Compound; Space group; measured; Functional; Result
Ba3Ca2P3O12F; P63/m, hexagonal; -; r²SCAN; "effective mass of conduction electrons within the a–b plane 0.55 m_e; electron m* (∥ c) 0.52 m_e"
Na2CaPbF6; R3; -; r²SCAN; "effective mass of conduction electrons within the a–b plane 1.2 m_e; electron m* (∥ c) 0.74 m_e"
Pu2CuTlS4; Cmcm, orthorhombic; -; r²SCAN; "conduction-band effective mass along a 1.7 m_e; electron m* (∥ c) 29 m_e; electron mass parallel to the b-axis 40 m_e"
PbNa2TeSe; Cmcm, orthorhombic; -; r²SCAN+rVV10; "conduction-band effective mass along a 0.12 m_e; electron m* (∥ c) 0.18 m_e; electron mass parallel to the b-axis 3.1 m_e"
Li5BS4; Pmmn, orthorhombic; -; r²SCAN; "conduction-band effective mass along a 0.54 m_e; electron mass parallel to the b-axis 0.61 m_e; electron m* (∥ c) 0.84 m_e"
Ga5As2PS3; Pmm2, orthorhombic; -; r²SCAN; "conduction-band effective mass along a 0.16 m_e; electron m* (∥ c) 0.22 m_e; electron mass parallel to the b-axis 0.26 m_e"
BaTiO3; P21/m; BaTiO3 (phase not stated): electron mass 10 m_e (smallest effective mass, slightly oxygen-deficient); r²SCAN; "electron mass parallel to the b-axis 1.4 m_e; effective mass of electrons at an angle of 20° to the crystallographic a axis 5.0 m_e; electron effective mass in a direction tilted 20 degrees from the perpendicular to the ab plane 10 m_e"
C24H34O6; C2, monoclinic; -; r²SCAN+rVV10; "electron mass parallel to the b-axis 2.2 m_e; electron effective mass in a direction tilted 12 degrees from the perpendicular to the ab plane 17 m_e"
PuBaBr6; R-3, rhombohedral; -; r²SCAN+rVV10; "effective mass of conduction electrons within the a–b plane 24 m_e; electron m* (∥ c) 8.9 m_e"
Ca2NiMnCm2O8; Cm, monoclinic; -; r²SCAN+U; "electron mass parallel to the b-axis 3.5 m_e; electron effective mass in a direction tilted 16 degrees from the perpendicular to the ab plane 11 m_e; effective mass of electrons at an angle of 16° to the crystallographic a axis 12 m_e"
K2GaSbBr6; R3; -; r²SCAN+rVV10; "effective mass of conduction electrons within the a–b plane 0.54 m_e; electron m* (∥ c) 0.53 m_e"
IrAlLaO6; P-31c, trigonal; -; r²SCAN; "effective mass of conduction electrons within the a–b plane 2.7 m_e; electron m* (∥ c) 6.7 m_e"
In2NdRbI6; R3, rhombohedral; -; r²SCAN+rVV10; "effective mass of conduction electrons within the a–b plane 3.9 m_e; electron m* (∥ c) 2.4 m_e"
Li2NdPmSe4; P2/m; -; r²SCAN; "effective mass mn* for electrons 8° away from the c axis 0.42 m_e; electron mass parallel to the b-axis 0.44 m_e; electron effective mass m* along a direction tilted 8° from the reciprocal axis a* 0.52 m_e"
PbCuF5; C2/c; -; r²SCAN; "electron effective mass me* at 4° to [10−1] 1.8 m_e; electron effective mass me* at 7° to [101] 2.6 m_e; electron mass parallel to the b-axis 3.5 m_e"
MnGa2S4 (manganese thiogallate); Pm, monoclinic; -; r²SCAN; "electron mass parallel to the b-axis 0.48 m_e; effective mass mn* for electrons 4° away from the c axis 0.60 m_e; electron effective mass m* along a direction tilted 4° from the reciprocal axis a* 1.4 m_e"
BiCs3Sb2O6; P-3m1, trigonal; -; r²SCAN; "effective mass of conduction electrons within the a–b plane 0.37 m_e; electron m* (∥ c) 0.58 m_e"
Li4GdOsO6; C2; -; r²SCAN; "conduction-band effective mass along a 2.5 m_e; electron mass parallel to the b-axis 3.7 m_e"
ZrTiO4 (zirconium titanate); Cmmm, orthorhombic; -; r²SCAN; "conduction-band effective mass along a 0.95 m_e; electron m* (∥ c) 1.0 m_e; electron mass parallel to the b-axis 2.1 m_e"
IrAgS2; P2/c, monoclinic; -; r²SCAN; "effective mass mn* for electrons 19° away from the c axis 0.28 m_e; electron effective mass m* along a direction tilted 19° from the reciprocal axis a* 0.35 m_e; electron mass parallel to the b-axis 0.46 m_e"
NdFr3Sb2O6; P-3m1, trigonal; -; r²SCAN; "effective mass of conduction electrons within the a–b plane 1.3 m_e; electron m* (∥ c) 5.3 m_e"
SnSrGeO5; C2/c, monoclinic; -; r²SCAN; "electron effective mass m* along a direction tilted 12° from the reciprocal axis a* 0.38 m_e; conduction-band effective mass normal to that direction 0.35 m_e"
IrP2 (iridium diphosphide); P21/c, monoclinic; -; r²SCAN; "electron effective mass m* along a direction tilted 14° from the reciprocal axis a* 0.52 m_e; effective mass mn* for electrons 14° away from the c axis 1.2 m_e; electron mass parallel to the b-axis 1.4 m_e"
Ho3CeS6; P21/m, monoclinic; -; r²SCAN; "electron mass parallel to the b-axis 0.47 m_e; electron effective mass in a direction tilted 8 degrees from the perpendicular to the ab plane 0.92 m_e; effective mass of electrons at an angle of 8° to the crystallographic a axis 1.6 m_e"
AuPtF6; C2/c, monoclinic; -; r²SCAN; "electron effective mass me* at 15° to [10−1] 9.7 m_e; electron mass parallel to the b-axis 28 m_e; electron effective mass me* at 21° to [101] 33 m_e"
TiO2 (titanium dioxide); C2/m, monoclinic; TiO2 (anatase, I41/amd): electron mass 1 m_e (approximate); r²SCAN; "electron mass parallel to the b-axis 0.98 m_e; effective mass of electrons at an angle of 11° to the crystallographic a axis 2.6 m_e; electron effective mass in a direction tilted 11 degrees from the perpendicular to the ab plane 9.9 m_e"
Cu2LiNaCl4; I-42m, tetragonal; -; r²SCAN; "effective mass of conduction electrons within the a–b plane 0.40 m_e; electron m* (∥ c) 0.43 m_e"
NaSr3SbO6; R-3c; -; r²SCAN; "effective mass of conduction electrons within the a–b plane 0.43 m_e; electron m* (∥ c) 0.40 m_e"
Mo2CrTlO8; P-3m1, trigonal; -; r²SCAN+U; "effective mass of conduction electrons within the a–b plane 1.5 m_e; electron m* (∥ c) 22 m_e"
C8H9ClN4O; P-1, triclinic; -; r²SCAN+rVV10; "electron effective mass me* at 12° to [111] 1.5 m_e; me* at 14° from the (010) plane normal 3.1 m_e; electron effective mass me* at 24° to [10−1] 6.2 m_e"
K3B5O8(OH)2; Fdd2; -; r²SCAN; "conduction-band effective mass along a 0.53 m_e; electron m* (∥ c) 0.57 m_e; electron mass parallel to the b-axis 0.70 m_e"
AuKH; C2/m, monoclinic; -; r²SCAN; "electron effective mass in a direction tilted 21 degrees from the perpendicular to the ab plane 0.37 m_e; electron mass parallel to the b-axis 0.41 m_e; effective mass of electrons in the [10−1] direction 0.76 m_e"